First-principles data

formula	system	theory	remark	result
hafnon (hafnium orthosilicate)	substitutional copper impurity at the hafnium site (CuHf), q = -2, S = 1/2, approximately C_2v symmetry	PBEsol on HSE06 geometries	-	net spin on all the Cu atoms 0.70 electrons; net spin on all the Hf atoms 0.00 electrons; net spin on all the O atoms 0.29 electrons; net spin on all the Si atoms 0.01 electrons
reaction Rh(acac)(cod)* → Rh(CH3C(O)CHC(CH2)O)(cod)* + H* on Rh(111) precovered with 5.7 CO per nm²	1.57 nm² cell, acac: acetylacetonate, cod: 1,5-cyclooctadiene	harmonic transition-state theory on rev-vdW-DF2	this method missed its lab check on clean surfaces' barriers; may be too fast, as any rise to the separated fragments isn't counted	log10 of the forward rate constant in s⁻¹ (200 °C) 9.6; log10 of the forward rate constant in s⁻¹ (300 °C) 10.2; log10 of the forward rate constant in s⁻¹ (400 °C) 10.7
an extra Au atom in amorphous Si3N4	Fermi level at mid-gap	r2SCAN meta-GGA	not checked against measurements; a learned potential made the glass; no lower charge was tried; the guest binds to a flaw of the glass in some cells	most stable charge state -1 e
C2H4 adsorbed on bare rutile TiO2(110)	coverage 0.87 per nm², intact	rev-vdW-DF2//r2SCAN+rVV10	depends on the slab's thickness	adsorption energy (negative if bound) -0.51 eV